r²SCAN gives cubic NaYRuH$_6$ (F$\bar{4}$3m) a mean electron mass of 0.68 m_e.
HSE06 gives K2ReCl5F (I4mm) a theoretical least direct gap of 2.93 eV.